Rb2CaCe2S6 in C2/m, No. 12
functional: r²SCAN+rVV10
computed least direct gap: 1.53 eV

CsRbGeO3 in C2/m, No. 12
functional: r²SCAN shifted to the HSE06 gap
onset of direct absorption at 1 per μm: 5.46 eV
computed onset above band gap: 0.36 eV
onset of direct absorption at 10 per μm: 6.21 eV
direct absorption at 589 nm: 0.00 per μm
efficiency of an ideal solar cell 0.5 μm thick by direct absorption: 0.0 %

Ba4Ru2WO12 in R3m
functional: DFT-r2SCAN
magnetic moment: 0.00 μB/atom

C14H14Cu2I2N4 in P-1
functional: r²SCAN+rVV10
electron mass within layers: 2.3 m_e
electron density of states mass: 4.2 m_e
effective density of conduction states at 300 K: 2.1e+20 per cm³
distance to the next conduction band: 0.38 eV
hole mass: 9.3 m_e
hole mass within layers: 6.9 m_e

ZrIrAl5 in P4/mmm, No. 123
functional: DFT-r2SCAN
electrons per atom (filled shells, Zr 4d): 3.5
band centre from the Fermi level (filled shells, Zr 4d): -2.74 eV
electrons per atom (filled shells, Ir 5d): 8.3
band centre from the Fermi level (filled shells, Ir 5d): -4.01 eV
electrons per atom (filled shells, Al 3p): 2.1
band centre from the Fermi level (filled shells, Al 3p): -4.08 eV

Hf2GeAs in R-3m, No. 166
functional: DFT-r2SCAN
absorption of a small sphere in water (400 to 700 nm): 11 μm²/μm³
absorption of a small sphere in water (700 to 1350 nm): 9.9 μm²/μm³

Mg5Te4S in I-4m2
functional: DFT-HSE06
computed least direct gap: 3.06 eV
computed band gap with spin-orbit coupling: 2.78 eV
computed least direct gap with spin-orbit coupling: 2.78 eV

Gd2AsBr2 in P-3m1
functional: r²SCAN+rVV10
volume: 28.6 Å³/atom

Ni7GaAs2 in I4/mmm, No. 139
functional: DFT-r2SCAN
mean Bader charge (Ni): 0.01 e
mean Bader charge (Ga): 0.44 e
mean Bader charge (As): -0.24 e

Ti4Pd5Ag in P4/mmm, No. 123
functional: DFT-r2SCAN
largest spin moment within a sphere: 0.65 μB

La2CuAu3Zn4 in P-4m2, No. 115
functional: DFT-r2SCAN
mean Bader basin volume (La): 22.6 Å³
mean Bader basin volume (Cu): 17.2 Å³
mean Bader basin volume (Au): 26.0 Å³
mean Bader basin volume (Zn): 15.2 Å³

Ac4N2Se2S in C2/m, No. 12
functional: r²SCAN+rVV10
computed least direct gap with spin-orbit coupling: 1.25 eV